{"compound": "RbPu(AsO4)2", "space_group": "P-1", "method": "r2SCAN meta-GGA", "magnitude of the Pu spin magnetic moment with spin-orbit coupling [μB]": 2.59}
{"compound": "Hf4CuP", "space_group": "P4/mcc", "method": "r2SCAN meta-GGA", "shear modulus [GPa]": 59.4, "modulus of elasticity in tension [GPa]": 156, "transverse contraction ratio": 0.32, "D_calc [g/cc]": 12.4, "bulk modulus −V(∂P/∂V) [GPa]": 142, "Ranganathan–Ostoja-Starzewski anisotropy index": 0.19}
{"compound": "YScW2C3", "space_group": "Cm", "method": "r2SCAN meta-GGA", "principal EFG component Vzz at the Y site [×10²¹ V/m²]": -3.29, "EFG asymmetry parameter η at the Y site": 0.12, "principal EFG component Vzz at the Sc site [×10²¹ V/m²]": 1.00, "EFG asymmetry parameter η at the Sc site": 0.12, "abs(CQ) for Sc [MHz]": 5.33, "highest-frequency Sc NQR line [MHz]": 1.14}
{"compound": "Pd7Cu4In", "space_group": "P-1", "method": "r2SCAN meta-GGA", "principal EFG component Vzz at the In site [×10²¹ V/m²]": 4.68, "EFG asymmetry parameter η at the In site": 0.44, "abs(CQ) for In [MHz]": 87.5, "highest-frequency In NQR line [MHz]": 14.3}